First-principles data

When a Cl atom (bonded to Ta, and to Hf of the surface; Cl-Ta 2.40 Å, Cl-surface Hf 2.85 Å) of intact adsorbed TaCl5 on clean monoclinic HfO2(001) surface (coverage 0.95 × 10¹⁴ cm⁻²) is calculated with r2SCAN+rVV10 (remark: the surface is metastable, as it has a lower form; at best metastable, as a reacted form is lower), the z coordinate relative to the highest non-hydrogen atom of the slab without adsorbate is 1.5 Å.